DFT results

MoVGe4 (space group No. 65)
functional: HSE06
remark: doubtful: it includes the strain energy of another functional's geometry
ΔEf: -0.2 eV atom⁻¹